orthorhombic EuB4O7 [Pmn21] was studied in r²SCAN, where its stiffness coefficient c11 equals 306 GPa, its stiffness coefficient c12 equals 87.4 GPa, its stiffness coefficient c13 equals 69.8 GPa, its stiffness coefficient c22 equals 352 GPa, its stiffness coefficient c23 equals 60.7 GPa and its stiffness coefficient c33 equals 376 GPa.
cubic TiVW2 [F-43m] was studied in r²SCAN, where its absolute local spin moment on V including SOC equals 1.30 μB.
Within r²SCAN, tetragonal Fe3Co [P4/nmm] is found to have a Vzz(Co) of -0.26 ×10²¹ V/m², an EFG asymmetry parameter η at the Co site of 0.00, a magnitude of e²qQ/h at the Co site of 2.68 MHz and a highest-frequency Co NQR line of 0.575 MHz.
half-Heusler ZrNiBi was studied in r²SCAN, where its unscreened plasma frequency equals 4.24 eV, its RMS Fermi velocity equals 4.51 ×10⁵ m/s and its interconnect figure of merit ρλ equals 13.0 ×10⁻¹⁶ Ω m².
Within r²SCAN, Hf4AuC2S [P-6m2] is found to have a net spin moment of 0.04 μ_B/atom.
Within r²SCAN, trigonal TlAs2O6 [P-31m] is found to have a stiffness coefficient c11 of 265 GPa, a stiffness coefficient c12 of 112 GPa, a stiffness coefficient c13 of 40.0 GPa, a stiffness coefficient c33 of 106 GPa, a stiffness coefficient c44 of 20.4 GPa and a stiffness coefficient c15 of 5.9 GPa.
Within r²SCAN, tetragonal BaRu2B2 [I4/mmm] is found to have an absorption cross section per unit volume of a small sphere in water from 400 to 700 nm of 14 μm²/μm³ and an absorption cross section per unit volume of a small sphere in water from 700 to 1350 nm of 6.3 μm²/μm³.
Within r²SCAN, monoclinic MnRu2 [Cm] is found to have an average partial charge on manganese by Bader partitioning of 0.58 e and an average partial charge on ruthenium by Bader partitioning of -0.29 e.
Within r²SCAN, zincblende CoN is found to have an absorption cross section per unit volume of a small sphere in water from 400 to 700 nm of 14 μm²/μm³ and an absorption cross section per unit volume of a small sphere in water from 700 to 1350 nm of 3.2 μm²/μm³.
orthorhombic Cs2Sr(N3)4 [Cmcm] was studied in r²SCAN, where its average partial charge on cesium by Bader partitioning equals 0.90 e, its average partial charge on strontium by Bader partitioning equals 1.68 e and its average partial charge on nitrogen by Bader partitioning equals -0.29 e.
Within r2SCAN+rVV10, trigonal CsNaSeCl6 [P312] is found to have a formation energy relative to the convex hull of 83 meV per atom, an energy of cohesion of 2.65 eV/atom and a volumetric mass density of 2.49 g cm⁻³.
Within r²SCAN, rhombohedral V2Ru3Si2 [R3m] is found to have a V–Ru nearest-neighbor distance of 2.39 angstrom and a Ru–Si nearest-neighbor distance of 2.43 angstrom.
orthorhombic La2Ni8P [Amm2] was studied in r²SCAN, where its cell volume per atom equals 14.4 A^3/atom.
triclinic C18H12Br2MnN6 [P-1] was studied in r2SCAN + SOC, where its anisotropy constant K equals 0.082 MJ/m³ and its magnetocrystalline anisotropy (MCA) equals 0.23 meV per magnetic atom.
Within r²SCAN, tetragonal ordered BaZn2Ga1.5Al0.5 [P-4m2] is found to have a bulk elastic modulus of 53 GPa.
tetragonal CuSnSb2 [I-42d] was studied in r2SCAN+rVV10, where its reflectivity at 450 nm equals 39 %, its reflectivity at 550 nm equals 35 %, its reflectivity at 633 nm equals 32 % and its reflectivity at 650 nm equals 33 %.
Within r2SCAN+rVV10, monoclinic GaRhSe3 [P21/m] is found to have a Vzz(Ga) of 9.10 ×10²¹ V/m², an EFG asymmetry parameter η at the Ga site of 0.75, a magnitude of e²qQ/h at the Ga site of 37.6 MHz, a highest-frequency Ga NQR line of 20.5 MHz, a Vzz(Rh) of 5.35 ×10²¹ V/m² and an EFG asymmetry parameter η at the Rh site of 0.60.
Within r²SCAN, R-Nb2O5 is found to have a stiffness coefficient c11 of 290 GPa, a stiffness coefficient c12 of 160 GPa, a stiffness coefficient c13 of 91.4 GPa, a stiffness coefficient c22 of 317 GPa, a stiffness coefficient c23 of 63.6 GPa and a stiffness coefficient c33 of 233 GPa.
orthorhombic MgPd6Pt5 [Cmmm] was studied in r²SCAN, where its density of states at the Fermi energy equals 1.22 per eV per atom.
Within HSE06, trigonal LaMgGaGe2 [P3m1] is found to have a calculated bandgap of 0.00 eV.
Within r²SCAN, tetragonal SrMg3SiN4 [I41/a] is found to have an avg. Bader vol. (Sr) of 16.7 Å3, an avg. Bader vol. (Mg) of 5.2 Å3, an avg. Bader vol. (Si) of 3.5 Å3 and an avg. Bader vol. (N) of 19.1 Å3.
C12HNF10 [C2] was studied in r2SCAN+rVV10, where its Vzz(H) equals 3.64 ×10²¹ V/m², its EFG asymmetry parameter η at the H site equals 0.23, its magnitude of e²qQ/h at the H site equals 0.251 MHz, its highest-frequency H NQR line equals 0.203 MHz, its Vzz(N) equals -11.4 ×10²¹ V/m² and its EFG asymmetry parameter η at the N site equals 0.24.
Within r²SCAN, tetragonal ordered In0.75Ga0.25 [P4/mmm] is found to have an avg. Bader vol. (In) of 25.2 Å3 and an avg. Bader vol. (Ga) of 21.4 Å3.
Within r²SCAN, MgPtTaO6 [P42nm] is found to have an unscreened plasma frequency of 0.91 eV, an RMS Fermi velocity of 1.17 ×10⁵ m/s, an interconnect figure of merit ρλ of 74.7 ×10⁻¹⁶ Ω m², a smallest principal plasma frequency of 0.84 eV, a Drude plasma energy (maximum over directions) of 0.94 eV and a product of bulk resistivity and mean free path (ρ0λ) along the optimal axis of 68.0 ×10⁻¹⁶ Ω m².
Within r²SCAN, Mn7Fe3 [P21] is found to have a Mn 3d partial density of states at the Fermi level per eV per Mn atom of 0.54 and a Fe 3d partial density of states at the Fermi level per eV per Fe atom of 0.65.
Within r²SCAN, tetragonal Sc2RuAuC [P4/mmm] is found to have a C 2p electron count per atom (filled states) of 3.4 and a band center ε_2p − EF of occupied C states of -3.80 eV.
Within r2SCAN shifted to the HSE06 gap, tetragonal Ba2IrH5 [I4mm] is found to have an ordinary refractive index at 589 nm of 2.09 and an index of refraction along c at a wavelength of 589 nm of 2.59.
Within r²SCAN, langasite-type Sr3Ga3TaSi2O14 is found to have a stiffness coefficient c11 of 159 GPa, a stiffness coefficient c12 of 68.1 GPa, a stiffness coefficient c13 of 76.0 GPa, a stiffness coefficient c33 of 202 GPa, a stiffness coefficient c44 of 55.3 GPa and a stiffness coefficient c14 of 3.1 GPa.
tetragonal CrRuRh2 [I4/mmm] was studied in r²SCAN, where its absorption cross section per unit volume of a small sphere in water from 400 to 700 nm equals 7.8 μm²/μm³ and its absorption cross section per unit volume of a small sphere in water from 700 to 1350 nm equals 1.9 μm²/μm³.
orthorhombic Y2Co3Ga9 [Cmcm] was studied in r²SCAN, where its unscreened plasma frequency equals 2.90 eV, its RMS Fermi velocity equals 3.78 ×10⁵ m/s, its interconnect figure of merit ρλ equals 23.7 ×10⁻¹⁶ Ω m², its smallest principal plasma frequency equals 2.19 eV, its Drude plasma energy (maximum over directions) equals 3.26 eV and its product of bulk resistivity and mean free path (ρ0λ) along the optimal axis equals 19.1 ×10⁻¹⁶ Ω m².
Within r²SCAN, orthorhombic BaPd2Sn [Pmmn] (remark: metallic, and in good metals electrons carry most of the heat) is found to have a K/μ of 2.98, a speed of sound (longitudinal) of 3.20 km s⁻¹, a S-wave velocity VS of 1.54 km s⁻¹, an average speed of sound of 1.73 km s⁻¹, a θD of 174 K and a minimum lattice thermal conductivity of 0.40 W/(m K).
orthorhombic Sm3InS6 [Pnnm] was studied in r2SCAN shifted to the HSE06 gap, where its n(0) equals 2.67, its electronic part of the relative permittivity (εel) equals 7.12, its refractive index n (λ = 589 nm) equals 2.91, its long-wavelength birefringence equals 0.068, its double refraction for 589 nm light equals 0.138 and its photon energy hν at the 1 per micron onset of direct absorption equals 2.32 eV.